| crystal | symmetry | system | method | remark | result |
|---|---|---|---|---|---|
| MgK2H3F | Immm | +2% biaxial strain in (001), no Poisson relaxation | r2SCAN+D3(BJ) | - | ΔE vs. the undeformed cell 3.086 meV per atom; direction-averaged in-plane stress σip (positive for tension) 1.552 GPa |
| SnLa2PbO6 | R3 | - | DFT-PBEsol | without LO-TO splitting | top zone-centre optical mode 554 cm⁻¹ |
| BaSrPtO3 | C2/m | - | DFT-r2SCAN | - | mh* (harmonic average over directions) 1.674 m_e |
| ordered Sc0.5In0.5N | P4/nmm | - | SOGGA11 | - | calculated direct gap Eg,dir 0.819 eV |
| Sn2CuSrSi | I4mm | in the SrPtSn2Si lattice | MS1 | - | near-Fermi-level density of states (DOS, window half-width ≈ 0.2 eV) 0.211 states/eV per atom |
| NiFeMn2 | Pmm2 | external pressure of 2 GPa | DFT-HSE06 | - | near-Fermi-level density of states (DOS, window half-width ≈ 0.2 eV) 0.529 states/eV per atom; Fermi-surface average of vF 4.039 10⁵ m/s |
| BaTaNbO6 | Cm | - | DFT-PBEsol | - | me* 1.20 m_e |
| RhIr3Co2Ta2 | Fmmm | - | DFT-r2SCAN | - | heat of formation -0.50 eV/atom |
| MnAl5 | Amm2 | - | AM05 | - | calculated band gap Eg 0.00 eV |
| Ga6N2P3As | P3m1 | biaxially strained by +2% in the (0001) plane | DFT-r2SCAN | - | unit-cell edge length a 3.737 Å; lattice parameter c 17.98 Å; mass per unit volume 4.690 g/cm^3; mean nearest-neighbor separation 2.182 Å; shortest bond length from N to its first coordination sphere 1.943 Å; maximum first-shell N–neighbour separation r_max 2.218 Å |
| AuCa2O2Br | R-3m | - | DFT-PBEsol | - | Hill-averaged shear modulus GH 22.67 GPa; modulus of elasticity (Hill average) 60.67 GPa; C11 99.14 GPa; C12 51.03 GPa; C13 37.60 GPa |
| WGe2 | I4/mmm | under uniaxial strain of +0.5% in the [110] direction | DFT-r2SCAN | - | calculated band gap Eg 0.00 eV |
| CdNaKTe2 | I-4m2 | - | r2SCAN+D3(BJ) | without LO-TO splitting | top zone-centre optical mode 218 cm⁻¹ |
| Ir3Mg2Sb | P-3m1 | - | DFT-PBEsol | - | calculated band gap Eg 0.00 eV |
| Pt3RhIr2Ti2 | Fmmm | - | PET-MAD-S 1.6 (machine-learned potential) | - | Hill-averaged shear modulus GH 154.7 GPa; modulus of elasticity (Hill average) 382.7 GPa; maximum zone-centre phonon frequency ω_max of the modelled cell 231.5 cm⁻¹; ΔH_mix relative to TiIrPt2 (P4/mmm) and TiIrRh2 (P4/mmm) -18.64 meV per atom; Poisson's ratio (Voigt–Reuss–Hill average) 0.237; longitudinal sound speed in the polycrystalline material 5.187 km/s |
| InZnAsSe | R3m | - | DFT-r2SCAN | - | minimum optical phonon frequency ω_min at the Γ point (imaginary modes negative) 48.23 cm⁻¹ |
| RuLaBa2O6 | P-1 | - | DFT-r2SCAN | not the ground state; without LO-TO splitting | top zone-centre optical mode 740 cm⁻¹ |
| MnFe2 | Cmcm | -2.4% biaxial strain in the (100) plane | DFT-r2SCAN | - | minimum optical phonon frequency ω_min at the Γ point (imaginary modes negative) 175.4 cm⁻¹ |
| Sc2C | R-3m | - | DFT-r2SCAN | - | heat of formation -0.64 eV/atom |
| Ga3As2Sb | P3m1 | in the In3As2Sb lattice | DFT-PBEsol | - | near-Fermi-level density of states (DOS, window half-width ≈ 0.2 eV) 0.071 states/eV per atom |
| CdPbPAs | R3m | - | DFT (LDA) | - | mean atomic volume 27.0 Å^3/atom |
| Zn2GeTe4 | I-42m | - | MACE-MPA-0+D3(BJ) (machine-learned potential) | - | bulk modulus B 32 GPa |
| In2BP3 | I-4m2 | - | DFT-r2SCAN | - | mass per unit volume 4.523 g/cm^3; mean nearest-neighbor separation 2.317 Å; unit-cell edge length a 3.769 Å; lattice parameter c 17.23 Å; average of the 4 shortest interatomic distances from the In site 2.495 Å |
| Sr4MnPdO6 | C2/m | - | PET-OMat-S (machine-learned potential) | - | mean atomic volume 15.6 Å^3/atom |